First-principles data

crystal, system, method, mean Si–N distance (defect Si to 3 N neighbours) [Å], total magnetic moment (spin contribution) [μB]
wurtzite AlN, "(v_N + Si_Al) complex, charge 0, C3v symmetry", DFT-r2SCAN, 1.833, 0